Calculated properties

Crystal  System  Method  Remark  Base-10 logarithm of the uptake rate on Mo(110) relative to Si3N4 at 250 °C
bare Mo(110) versus amorphous Si3N4 with 4.3 NH2 and 4.3 NH per nm²  initial uptake of MoCl5 after the inhibitor 1,2,4-triazole (100 Pa; a full layer wherever it stays), precursor at 10 Pa  transition-state theory on optB88-vdW//r2SCAN+rVV10 (no better than guessing on published processes)  r2SCAN+rVV10 missed its lab check on sticking probabilities; first steps on ideal surfaces, not a film's selectivity; one patch of a glass that a learned potential made; the slab has a lower form; this approach missed its lab check on selectivity; uptake on Mo(110) may be too high; uptake on Si3N4 may be too high  0.0